When a surface N atom (bonded to Ga, and to C of the adsorbate; 1.9 Å above the adsorbate-free surface's top heavy atom) beside reacted W(CO)6 (split into C6O5W (on Ga and N) and O (on Ga)) on GaN(10-10) (clean surface) (surface coverage 1.01 nm⁻²) is calculated with r2SCAN on r2SCAN+rVV10 geometries (remark: other products may be lower), the Bader charge of N (ground state) is -1.45 e and the Bader charge of N (with the core hole, counting its charge) is -1.24 e.